Calculated properties

We ran r²SCAN+U on triclinic O₂₄P₆V₄Zn [No. 2] and found that its maximum local magnetic moment is 0.83 μ_B, its saturation magnetization is 0.00 T and its ferromagnetic stabilization energy relative to the lowest competing magnetic order is -5 meV per magnetic atom.

When orthorhombic CMn₃Si [No. 63] is calculated with r2SCAN, the maximum local magnetic moment is 2.42 μ_B, the saturation magnetization is 1.58 T, the abs(P(E_F)) is 37 % and the ferromagnetic stabilization energy relative to the lowest competing magnetic order is 57 meV per magnetic atom.

When cubic intermetallic Ti₆AuIn [No. 200] is calculated with r2SCAN, the maximum local magnetic moment is 0.46 μ_B, the saturation magnetization is 0.00 T, the abs(P(E_F)) is 0.00 % and the ferromagnetic stabilization energy relative to the lowest competing magnetic order is -10 meV per magnetic atom.

We ran r2SCAN on cubic lead chromium sulfide (PbCr₄S₈) [No. 216] (remark: the magnetic order is undecided) and found that its maximum local magnetic moment is 2.73 μ_B, its saturation magnetization is 0.51 T, its abs(P(E_F)) is 81 % and its ferromagnetic stabilization energy relative to the lowest competing magnetic order is 4 meV per magnetic atom.

We ran HSEsol on rhombohedral gallium chromium oxide (GaCrO₃) [No. 148] and found that its maximum local magnetic moment is 2.41 μ_B, its saturation magnetization is 0.00 T and its ferromagnetic stabilization energy relative to the lowest competing magnetic order is -44 meV per magnetic atom.

We ran r²SCAN+U on MgTiV(PO4)3 [R3c] (remark: the magnetic order is undecided) and found that its maximum local magnetic moment is 1.49 μ_B, its saturation magnetization is 0.11 T and its ferromagnetic stabilization energy relative to the lowest competing magnetic order is 0.0 meV per magnetic atom.

When antiperovskite AuCa₃N is calculated with r2SCAN (remark: the magnetic order is undecided), the maximum local magnetic moment is 0.05 μ_B, the saturation magnetization is 0.04 T and the abs(P(E_F)) is 1 %.

When cubic titanium aluminum hydride (Ti₃AlH₃) [No. 223] is calculated with r2SCAN (remark: the magnetic order is undecided), the maximum local magnetic moment is 0.21 μ_B, the saturation magnetization is 0.21 T, the abs(P(E_F)) is 7 % and the ferromagnetic stabilization energy relative to the lowest competing magnetic order is 3 meV per magnetic atom.

When trigonal O₆SrTeV [No. 149] is calculated with r2SCAN, the maximum local magnetic moment is 0.78 μ_B, the saturation magnetization is 0.00 T and the ferromagnetic stabilization energy relative to the lowest competing magnetic order is -7 meV per magnetic atom.

We ran r2SCAN on Mn8Co [I4/mmm] and found that its maximum local magnetic moment is 3.79 μ_B, its saturation magnetization is 0.00 T and its abs(P(E_F)) is 0.00 %.

When In3VO6 [Ibca] is calculated with r²SCAN+U, the maximum local magnetic moment is 1.58 μ_B, the saturation magnetization is 0.00 T and the ferromagnetic stabilization energy relative to the lowest competing magnetic order is -2.8 meV per magnetic atom.

We ran r2SCAN on monoclinic rubidium ruthenium oxide (Rb₄RuO₅) [No. 5] and found that its maximum local magnetic moment is 0.87 μ_B and its saturation magnetization is 0.00 T.

We ran r2SCAN on orthorhombic hafnium chromium silicide (HfCrSi) [No. 62] and found that its maximum local magnetic moment is 2.52 μ_B, its saturation magnetization is 0.00 T, its abs(P(E_F)) is 0.00 % and its ferromagnetic stabilization energy relative to the lowest competing magnetic order is -218 meV per magnetic atom.

We ran r2SCAN on Y11Ta5O28 [C2/m] and found that its maximum local magnetic moment is 0.12 μ_B and its saturation magnetization is 0.04 T.

When monoclinic Li₄Ni₃O₁₆Sb₂Ti₃ [No. 8] is calculated with r²SCAN+U, the maximum local magnetic moment is 1.67 μ_B, the saturation magnetization is 0.00 T and the ferromagnetic stabilization energy relative to the lowest competing magnetic order is -4 meV per magnetic atom.

When tetragonal intermetallic FePt₂ [No. 139] is calculated with r²SCAN+rVV10, the maximum local magnetic moment is 3.33 μ_B, the saturation magnetization is 1.06 T, the abs(P(E_F)) is 41 % and the ferromagnetic stabilization energy relative to the lowest competing magnetic order is 14 meV per magnetic atom.

When PuRuB4 [Cmmm] is calculated with r2SCAN, the maximum local magnetic moment is 4.27 μ_B, the saturation magnetization is 0.00 T, the abs(P(E_F)) is 0.00 % and the ferromagnetic stabilization energy relative to the lowest competing magnetic order is -46 meV per magnetic atom.

We ran r2SCAN on Hg2Ni2OF6 [Fd-3m] and found that its maximum local magnetic moment is 1.71 μ_B, its saturation magnetization is 0.00 T and its ferromagnetic stabilization energy relative to the lowest competing magnetic order is -24 meV per magnetic atom.

When TiCd [P4/nmm] is calculated with r2SCAN, the maximum local magnetic moment is 0.53 μ_B, the saturation magnetization is 0.00 T, the abs(P(E_F)) is 0.00 % and the ferromagnetic stabilization energy relative to the lowest competing magnetic order is -4 meV per magnetic atom.

We ran r²SCAN+U on orthorhombic strontium copper vanadium oxide (SrCuV₂O₇) [No. 62] (remark: the magnetic order is undecided) and found that its maximum local magnetic moment is 0.72 μ_B, its saturation magnetization is 0.08 T and its ferromagnetic stabilization energy relative to the lowest competing magnetic order is 0.0 meV per magnetic atom.

When tetragonal NbO₄Si [No. 141] is calculated with HSE06, the maximum local magnetic moment is 0.56 μ_B, the saturation magnetization is 0.00 T and the ferromagnetic stabilization energy relative to the lowest competing magnetic order is -15 meV per magnetic atom.

When tetragonal lithium vanadium arsenide (LiVAs) [No. 129] is calculated with r2SCAN, the maximum local magnetic moment is 1.17 μ_B, the saturation magnetization is 0.00 T, the abs(P(E_F)) is 0.00 % and the ferromagnetic stabilization energy relative to the lowest competing magnetic order is -71 meV per magnetic atom.

We ran r2SCAN on Gd4AsSe3 [I4/mmm] and found that its maximum local magnetic moment is 7.04 μ_B, its saturation magnetization is 0.00 T, its abs(P(E_F)) is 0.00 % and its ferromagnetic stabilization energy relative to the lowest competing magnetic order is -39 meV per magnetic atom.

We ran r²SCAN+U on monoclinic strontium iron tantalum oxide (Sr₂FeTaO₆) [No. 14] and found that its maximum local magnetic moment is 4.03 μ_B, its saturation magnetization is 0.00 T and its ferromagnetic stabilization energy relative to the lowest competing magnetic order is -23 meV per magnetic atom.

We ran r2SCAN on orthorhombic CrGeLiO₄ [No. 74] and found that its maximum local magnetic moment is 2.41 μ_B, its saturation magnetization is 0.00 T and its ferromagnetic stabilization energy relative to the lowest competing magnetic order is -19 meV per magnetic atom.

We ran r²SCAN+U on neodymium orthoferrite perovskite (remark: 4f moments left out) and found that its maximum local magnetic moment is 3.93 μ_B, its saturation magnetization is 0.00 T and its ferromagnetic stabilization energy relative to the lowest competing magnetic order is -228 meV per magnetic atom. As measured, it has an ordered moment of 4.57 μB (for Fe, 43 K) and a saturation magnetisation of 0.006195 T (weak ferromagnetism of canted antiferromagnet).

We ran r2SCAN on monoclinic manganese iron boride (MnFeB) [No. 12] and found that its maximum local magnetic moment is 2.55 μ_B, its saturation magnetization is 0.00 T, its abs(P(E_F)) is 0.00 % and its ferromagnetic stabilization energy relative to the lowest competing magnetic order is -5 meV per magnetic atom.

We ran r²SCAN+rVV10 on monoclinic CuGaLaO₅Sr [No. 9] and found that its maximum local magnetic moment is 0.51 μ_B and its saturation magnetization is 0.00 T.

We ran r2SCAN on Fe2MnSi [Fm-3m] and found that its maximum local magnetic moment is 2.75 μ_B, its saturation magnetization is 0.00 T, its abs(P(E_F)) is 0.00 % and its ferromagnetic stabilization energy relative to the lowest competing magnetic order is -49 meV per magnetic atom. When it is measured, the saturation moment per atom is 0.44 μB (L2_1).

We ran r2SCAN on monoclinic barium chromium fluoride (BaCrF₇) [No. 14] (remark: the magnetic order is undecided) and found that its maximum local magnetic moment is 1.25 μ_B, its saturation magnetization is 0.00 T and its ferromagnetic stabilization energy relative to the lowest competing magnetic order is -1 meV per magnetic atom.

We ran r2SCAN on cubic cobalt gallium germanide (Co₄Ga₃Ge) [No. 229] (remark: the magnetic order is undecided) and found that its maximum local magnetic moment is 0.84 μ_B, its saturation magnetization is 0.00 T, its abs(P(E_F)) is 0.00 % and its ferromagnetic stabilization energy relative to the lowest competing magnetic order is -1 meV per magnetic atom.

We ran r2SCAN on tetragonal strontium ruthenium tantalum oxide (Sr₂RuTaO₆) [No. 123] (remark: the magnetic order is undecided) and found that its maximum local magnetic moment is 0.65 μ_B, its saturation magnetization is 0.10 T, its abs(P(E_F)) is 86 % and its ferromagnetic stabilization energy relative to the lowest competing magnetic order is 0.0 meV per magnetic atom.